Fe5Ge (P-3m1), (11-20) surface plane, 8.0 Å thick by HSE => theoretical band gap 0.0 eV
CaMgGa2 (P4/mmm), substitutional aluminum impurity at the gallium site (AlGa), 1-in-16 replacement by r²SCAN => unit-cell edge length a 3.460 Å, unit-cell parameter c 7.042 Å, mean dopant–neighbour distance over the 13 closest atoms 3.156 Å, relative variation of the volume per atom 0.318 %
Ti3Ir2NiIn2Al (Amm2) by HSE12 => density of states within about 0.2 eV of the Fermi energy 0.088 states/eV per atom
Zr8Au (I4/mmm) by PET-OMAD-S (machine-learned potential) (remark: doubtful: it relaxed to a cell whose proportions differ from the given one's by over 8%) => atomic volume 21 A^3/atom
Ga6P3As2Sb (Pmm2), neutral missing gallium atom (VGa) (site 3 of 6), 24-site supercell by r²SCAN (remark: doubtful: the moment doesn't fit the electron count, so bands are partly filled on this k-mesh) => total magnetic moment per cell 1.59 μ_B, maximum site-projected spin moment 0.190 μ_B
CsCl-type ScAu, (110) surface plane, 19.0 Å thick by HSE => density of states within about 0.2 eV of the Fermi energy 0.582 states/eV per atom
NaBH3 (P-1), (100) surface, 14.3 Å film by GGA-PBEsol (remark: doubtful: a missing or small moment may come from starting with too little spin, or none) => E_surf 1.2 J m⁻²
vacancy-ordered double perovskite Rb2PdBr6, (110) surface plane, 14.6 Å thick by HSE => theoretical minimum direct energy gap 1.701 eV
BaCa3Mg4Bi8 (I4mm) by SevenNet-0 (machine-learned potential) => Hill-averaged shear modulus G_H 9.51 GPa, E_VRH 25.00 GPa, highest Gamma-point phonon wavenumber of the calculated cell 205.9 1/cm, E_mix (ref. BaMgBi2 and CaMgBi2, both P4/nmm) 4.758 meV atom⁻¹, ν_H 0.314, longitudinal sound velocity v_l (polycrystalline) 2.303 km/s
PdAu6Cu (P4/mmm), neutral oxygen at an interstitial site (O_i), 32-site supercell by r²SCAN => density of states within about 0.4 eV of the Fermi energy 0.301 states/eV per atom
Mg2PtSn (P4/mmm), substitutional copper impurity at the platinum site (CuPt), 1-in-8 replacement by MACE-MPA-0 (machine-learned potential) => substitutional energy 1.5 eV
PdNi3 (R-3m), (10-10) surface plane, 3.7 Å thick by HSE => theoretical band gap 0.0 eV
FePt2 (I4/mmm), (001) surface plane, 5.7 Å thick by MS-B86bl => work function Φ 5.1 eV
Ca2Pt7GaP3 (F222), substitutional antimony impurity at the phosphorus site (SbP) (4-fold site), 1-in-12 replacement by r²SCAN+SOC (remark: doubtful: it includes the strain energy of another functional's geometry) => substitutional energy 1.7 eV
MgB2F8 (C2/m) by SevenNet-l3i5+D3(BJ) (machine-learned potential) => formation energy per atom -3.1 eV atom⁻¹
TaSe2H (R3m) by rev-vdW-DF2 (remark: without LO-TO splitting) => highest optical phonon frequency at Γ 1274 1/cm
D019 Ti3In (P63/mmc), Mn substituting for Ti, 1 in 18 by PET-OMat-S (machine-learned potential) => substitutional energy 0.5 eV
CaFe2Si2 (I4/mmm) by LDA => density of states within about 0.2 eV of the Fermi energy 0.920 states/eV per atom, spin polarisation near the Fermi level -54.71 %, maximum site-projected spin moment 1.424 μ_B
KCd2F5 (Immm), (100) surface, 5.2 Å film by HSE => ionization potential (IP) 8.1 eV
HgSb2SeSCl2 (Cm) by GGA-PBEsol (remark: doubtful: the cell and its end members may not have kept one structure) => E_mix (ref. HgSb2Se2Cl2 and HgSb2S2Cl2, both C2/m) 1.528 meV atom⁻¹
Ag5Cu2 (I4/mmm), neutral missing silver atom (VAg) (site 3 of 3), 35-site supercell by GGA-PBEsol => density of states within about 0.4 eV of the Fermi energy 0.276 states/eV per atom
PbSnSTe (P-1), neutral missing tellurium atom (VTe) (next to 2 Pb and 4 Sn), 32-atom host supercell, chemical potentials taken from the elemental phases by PET-OMAD-S (machine-learned potential) => defect formation enthalpy ΔH_f 1.7 eV
Ti2Ga3 (P4/m), (110) surface plane, 17.6 Å thick by r²SCAN => E_surf 2.1 J m⁻²
ScIn2AlN4 (Amm2), neutral native indium interstitial (In_i), 32-atom host supercell, chemical potentials taken from the elemental phases by LDA (remark: doubtful: it includes the strain energy of another functional's geometry) => defect formation enthalpy ΔH_f 4.7 eV
Al5P2Sb3 (Imm2) by SCAN+rVV10 (remark: doubtful) => electron band mass 0.36 mₑ
Ti2FeCoSb2 (P-4m2), neutral Co-on-Fe antisite, 24-atom cell by r²SCAN+rVV10 => density of states within about 0.4 eV of the Fermi energy 0.284 states/eV per atom, spin polarisation near the Fermi level -72.32 %, total magnetic moment per cell 2.998 μ_B, maximum site-projected spin moment 2.068 μ_B
Rh3Co3Ru2 (P2/m) by r²SCAN => crystal density 10.99 g/cm^3, avg. NN distance r_NN 2.601 Å, unit-cell edge length a 4.546 Å, lattice parameter b 2.658 Å, unit-cell parameter c 8.770 Å, conventional unit cell angle β 101.4 deg
Pd2Au2Cu (C2/m), (110) surface plane, 14.1 Å thick by EAM (force field) => E_surf 1.5 J m⁻²
K2TiBr4I2 (C2/m), Nb substituting for Ti, 1 in 4 by r²SCAN => total magnetic moment per cell 1 μ_B, maximum site-projected spin moment 0.759 μ_B
ScFe2GeC (Cmcm) by rev-vdW-DF2 => net spin moment 0.3 μ_B/atom
Cd5S4Se (R-3m), (11-20) surface plane, 7.7 Å thick by r²SCAN+D4 => theoretical minimum direct energy gap 0.604 eV
Sc2V2O7 (C2/m), S substituting for O (2-fold site), 3.57% S by OFR2 => total magnetic moment per cell 8 μ_B, maximum site-projected spin moment 1.243 μ_B